First-principles data

compound & system & method & remark & result \\
\hline
amorphous Ga-Zn oxide (Ga:Zn = 1:1) & Zn atom (bonded to 4 O; 3.96 Å from the defect) at interstitial H (charge -1; as a hydroxyl; nearest metals Zn at 2.3 Å, Ga at 2.3 Å, Ga at 2.5 Å, Ga at 3.2 Å and Zn at 3.3 Å) & LAK on r2SCAN geometries & such values missed their lab check; a learned potential made the glass; it may ionize in a larger cell; metals trap two of the electrons, and in HSE06 such forms are almost never as stable as charge +1; includes a lasting rearrangement of the glass & QCC C_Q for Zn-67 34.6 MHz \\
amorphous In-Zn mixed oxide with a molar In-to-Zn ratio of 1:1 & Zn atom (bonded to 4 O; 3.77 Å from the defect) at interstitial H (charge -1; as H on metal; nearest metals Zn at 1.6 Å, In at 1.9 Å, Zn at 2.4 Å, Zn at 2.7 Å and In at 2.8 Å) & HSE06 on r2SCAN geometries & such values missed their lab check; a learned potential made the glass; usually not the lowest form at this charge & QCC C_Q for Zn-67 26.8 MHz \\
a-In–Ga–Zn–O with cation ratio In:Ga:Zn = 2:1:1 & Zn atom (bonded to 4 O; 3.98 Å from the defect) at an O vacancy (charge 0; the missing O was bonded to 2 Ga and 1 Zn; nearest metals Ga at 1.4 Å, Ga at 1.5 Å, Zn at 2.1 Å, Ga at 2.8 Å and Ga at 3.7 Å) & DFT-r2SCAN & such values missed their lab check; a learned potential made the glass & QCC C_Q for Zn-67 29.2 MHz; EFG tensor asymmetry 0.04 \\
amorphous In-Zn oxide (In:Zn = 1:5) & Zn atom (bonded to 4 O; 2.70 Å from the defect) at interstitial H (charge +1; as a hydroxyl; nearest metals Zn at 2.5 Å, Zn at 2.5 Å, Zn at 2.6 Å, Zn at 2.7 Å and Zn at 2.8 Å) & DFT-r2SCAN & such values missed their lab check; a learned potential made the glass; includes a lasting rearrangement of the glass & QCC C_Q for Zn-67 31.3 MHz; EFG tensor asymmetry 0.48 \\
a-In–Ga–Zn–O with cation ratio In:Ga:Zn = 1:3:2 & Zn atom (bonded to 4 O; to 3 O without the defect; 3.20 Å from the defect) at an O vacancy (charge +2; the missing O was bonded to 3 Ga; nearest metals Ga at 2.3 Å, Ga at 2.6 Å, Ga at 2.8 Å, Ga at 2.8 Å and Zn at 2.9 Å) & HSE06 on r2SCAN geometries & such values missed their lab check; a learned potential made the glass & QCC C_Q for Zn-67 38.2 MHz \\
a-InGaZnO4 at a low density of 5.24 g/cm³ & Zn atom (bonded to 4 O; 2.48 Å from the defect) at interstitial H (charge +1; as a hydroxyl; nearest metals Zn at 2.5 Å, Zn at 2.5 Å, In at 2.8 Å, In at 2.8 Å and Ga at 2.9 Å) & HSE06 on r2SCAN geometries & such values missed their lab check; a learned potential made the glass; includes a lasting rearrangement of the glass & QCC C_Q for Zn-67 -24.5 MHz \\
amorphous Ga-Zn mixed oxide with a molar Ga-to-Zn ratio of 1:5 & Zn atom (bonded to 4 O; 3.20 Å from the defect) at an O vacancy (charge +2; the missing O was bonded to 1 Ga and 2 Zn; nearest metals Zn at 2.0 Å, Ga at 2.0 Å, Zn at 2.5 Å, Zn at 3.2 Å and Ga at 3.2 Å) & DFT-r2SCAN & such values missed their lab check; a learned potential made the glass & QCC C_Q for Zn-67 25.6 MHz; EFG tensor asymmetry 0.65 \\
amorphous In-Zn mixed oxide with a molar In-to-Zn ratio of 2:1 & Zn atom (bonded to 4 O; 3.73 Å from the defect) at an O vacancy holding one H (charge -1; as H on metal; the missing O was bonded to 3 In; nearest metals In at 2.0 Å, In at 2.0 Å, In at 2.2 Å, In at 3.3 Å and In at 3.8 Å) & DFT-r2SCAN & such values missed their lab check; a learned potential made the glass; the structure isn't a minimum in HSE06; it may ionize in a larger cell; metals trap two of the electrons, and in HSE06 such forms are almost never as stable as charge +1; includes a lasting rearrangement of the glass & QCC C_Q for Zn-67 27.9 MHz; EFG tensor asymmetry 0.50 \\
a-In–Ga–Zn–O with cation ratio In:Ga:Zn = 1:1:4 & Zn atom (bonded to 4 O; 3.36 Å from the defect) at an O vacancy (charge +2; the missing O was bonded to 1 In, 1 Ga and 1 Zn; nearest metals In at 2.2 Å, Zn at 2.3 Å, Ga at 2.8 Å, Zn at 3.1 Å and Zn at 3.4 Å) & DFT-r2SCAN & such values missed their lab check; a learned potential made the glass & QCC C_Q for Zn-67 -14.1 MHz; EFG tensor asymmetry 0.18 \\
amorphous Ga-Zn oxide (Ga:Zn = 5:1) & Zn atom (bonded to 4 O; 2.94 Å from the defect) at an O vacancy holding one H (charge +1; as H on metal; the missing O was bonded to 3 Ga; nearest metals Ga at 2.0 Å, Ga at 2.4 Å, Ga at 2.5 Å, Ga at 3.1 Å and Zn at 3.5 Å) & LAK on r2SCAN geometries & such values missed their lab check; a learned potential made the glass & QCC C_Q for Zn-67 -24.7 MHz \\
a-In–Ga–Zn–O with cation ratio In:Ga:Zn = 1:3:6 & Zn atom (bonded to 5 O at 1.92 to 2.49 Å), pristine, quenched model 2 & DFT-r2SCAN & such values missed their lab check; a learned potential made the glass & QCC C_Q for Zn-67 20.1 MHz; EFG tensor asymmetry 0.10 \\
amorphous In-Ga-Zn oxide (In:Ga:Zn = 10:1:1) & Zn atom (bonded to 4 O at 1.91 to 2.04 Å), defect-free, quenched sample 4 & DFT-r2SCAN & such values missed their lab check; a learned potential made the glass; the sign means little, as η is near 1 & QCC C_Q for Zn-67 -16.7 MHz; EFG tensor asymmetry 0.99 \\
a-In–Ga–Zn–O with cation ratio In:Ga:Zn = 1:1:2 & Zn atom (bonded to 4 O; 3.91 Å from the defect) at an O vacancy holding one H (charge +1; as H on metal; the missing O was bonded to 1 In, 1 Ga and 2 Zn; nearest metals In at 2.0 Å, Zn at 2.3 Å, Zn at 2.4 Å, Ga at 2.7 Å and Zn at 3.5 Å) & HSE06 on r2SCAN geometries & such values missed their lab check; a learned potential made the glass; includes a lasting rearrangement of the glass & QCC C_Q for Zn-67 11.6 MHz \\
amorphous Ga-Zn mixed oxide with a molar Ga-to-Zn ratio of 1:2 & Zn atom (bonded to 4 O; 3.97 Å from the defect) at interstitial H (charge -1; as H on metal; nearest metals Zn at 1.7 Å, Zn at 1.7 Å, Zn at 2.8 Å, Ga at 2.8 Å and Zn at 3.1 Å) & DFT-r2SCAN & such values missed their lab check; a learned potential made the glass; usually not the lowest form at this charge & QCC C_Q for Zn-67 -22.4 MHz; EFG tensor asymmetry 0.54 \\
a-In–Ga–Zn–O with cation ratio In:Ga:Zn = 2:1:2 & Zn atom (bonded to 4 O; 3.17 Å from the defect) at an O vacancy (charge +2; the missing O was bonded to 2 In and 2 Zn; nearest metals Zn at 1.8 Å, In at 2.3 Å, Zn at 2.9 Å, In at 2.9 Å and Zn at 3.2 Å) & DFT-r2SCAN & such values missed their lab check; a learned potential made the glass & QCC C_Q for Zn-67 13.6 MHz; EFG tensor asymmetry 0.29 \\
a-In–Ga–Zn–O with cation ratio In:Ga:Zn = 5:1:6 & Zn atom (bonded to 4 O; 3.26 Å from the defect) at interstitial H (charge -1; as a hydroxyl; nearest metals Zn at 2.4 Å, Zn at 2.5 Å, In at 2.7 Å, Zn at 2.9 Å and Zn at 3.3 Å) & HSE06 on r2SCAN geometries & such values missed their lab check; a learned potential made the glass; it may ionize in a larger cell; metals trap two of the electrons, and in HSE06 such forms are almost never as stable as charge +1 & QCC C_Q for Zn-67 -24.2 MHz \\
amorphous In-Zn mixed oxide with a molar In-to-Zn ratio of 1:2 & Zn atom (neighbours O at 1.91, 1.94 and 1.95 Å; H at 1.70 Å; nearest metal In at 2.87 Å; 1.7 Å from the defect) at an O vacancy holding one H (charge -1; as H on metal; the missing O was bonded to 2 In and 2 Zn; nearest metals Zn at 1.9 Å, Zn at 2.0 Å, In at 2.2 Å, In at 2.4 Å and Zn at 3.3 Å) & HSE06 on r2SCAN geometries & such values missed their lab check; a learned potential made the glass; it may ionize in a larger cell; metals trap two of the electrons, and in HSE06 such forms are almost never as stable as charge +1 & QCC C_Q for Zn-67 -16.7 MHz; EFG tensor asymmetry 0.61 \\
amorphous In-Zn oxide (In:Zn = 1:3) & Zn atom (bonded to 4 O; 3.46 Å from the defect) at an O vacancy holding one H (charge +1; as H on metal; the missing O was bonded to 2 In and 2 Zn; nearest metals Zn at 1.8 Å, In at 2.2 Å, In at 2.4 Å, Zn at 2.6 Å and Zn at 3.0 Å) & DFT-r2SCAN & such values missed their lab check; a learned potential made the glass & QCC C_Q for Zn-67 18.4 MHz; EFG tensor asymmetry 0.58 \\
a-In–Ga–Zn–O with cation ratio In:Ga:Zn = 2:1:3 & Zn atom (bonded to 4 O; 1.74 Å from the defect) at an O vacancy holding two H (charge +2; as one H on metal and a hydroxyl; the missing O was bonded to 1 In and 3 Zn; nearest metals Zn at 1.7 Å, Zn at 2.2 Å, Zn at 2.2 Å, In at 2.5 Å and Zn at 3.0 Å) & DFT-r2SCAN & such values missed their lab check; a learned potential made the glass & QCC C_Q for Zn-67 19.9 MHz; EFG tensor asymmetry 0.61 \\
amorphous In-Ga-Zn oxide (In:Ga:Zn = 5:1:3) & Zn atom (bonded to 4 O; 3.86 Å from the defect) at interstitial H (charge -1; as H on metal; nearest metals In at 1.8 Å, Zn at 1.9 Å, In at 2.7 Å, Zn at 2.8 Å and Zn at 3.6 Å) & DFT-r2SCAN & such values missed their lab check; a learned potential made the glass; usually not the lowest form at this charge & QCC C_Q for Zn-67 23.3 MHz; EFG tensor asymmetry 0.53 \\
amorphous In-Ga-Zn oxide (In:Ga:Zn = 3:1:2) & Zn atom (bonded to 4 O at 1.91 to 2.07 Å), defect-free, quenched sample 2 & DFT-r2SCAN & such values missed their lab check; a learned potential made the glass & QCC C_Q for Zn-67 -26.7 MHz; EFG tensor asymmetry 0.62 \\
amorphous Ga-Zn oxide (Ga:Zn = 2:1) & Zn atom (bonded to 4 O; 3.88 Å from the defect) at interstitial H (charge +1; as a hydroxyl; nearest metals Ga at 2.4 Å, Ga at 2.5 Å, Zn at 2.8 Å, Zn at 2.9 Å and Zn at 3.3 Å) & DFT-r2SCAN & such values missed their lab check; a learned potential made the glass; includes a lasting rearrangement of the glass; the sign means little, as η is near 1 & QCC C_Q for Zn-67 -28.3 MHz; EFG tensor asymmetry 0.93 \\
a-In–Ga–Zn–O with cation ratio In:Ga:Zn = 3:1:1 & Zn atom (bonded to 4 O; to 5 O without the defect; 2.07 Å from the defect) at an O vacancy holding one H (charge +1; as H on metal; the missing O was bonded to 1 In and 3 Zn; nearest metals Zn at 2.0 Å, Zn at 2.1 Å, Zn at 2.4 Å, In at 2.5 Å and In at 3.0 Å) & DFT-r2SCAN & such values missed their lab check; a learned potential made the glass & QCC C_Q for Zn-67 -18.0 MHz; EFG tensor asymmetry 0.66 \\
a-In–Ga–Zn–O with cation ratio In:Ga:Zn = 4:2:3 & Zn atom (bonded to 4 O; 2.38 Å from the defect) at interstitial H (charge -1; as H on metal; nearest metals In at 1.8 Å, In at 2.2 Å, Zn at 2.4 Å, In at 2.5 Å and In at 3.1 Å) & DFT-r2SCAN & such values missed their lab check; a learned potential made the glass; usually not the lowest form at this charge; the sign means little, as η is near 1 & QCC C_Q for Zn-67 20.3 MHz; EFG tensor asymmetry 0.99 \\